Calculated properties

| Compound | Case | Method | Remark | Result |
|---|---|---|---|---|
| oxygen vacancy near the a-HfO₂/a-In₃GaZn₂O₈ interface | 0.7 Å into the amorphous In3GaZn2O8 from interface 2, at a site bonded to 1 Hf + 3 In | HSE06 | one site in one model; this method missed its lab check | isotropic part of the 115In hyperfine tensor at the atom with the largest spin, charge state +1 6297.3 MHz |
| O vacancy with 2 added H atoms near the amorphous HfO₂/amorphous InGaZn₄O₇ interface | 0.9 Å into the amorphous InGaZn4O7 from interface 2 | HSE06 | one site in one model; the passivant doesn't stay bonded at the defect; the defect moves or rebonds away from this site; its depth differs with its charge; this method missed its lab check | isotropic part of the 115In hyperfine tensor at the atom with the largest spin, charge state +3 3483.3 MHz |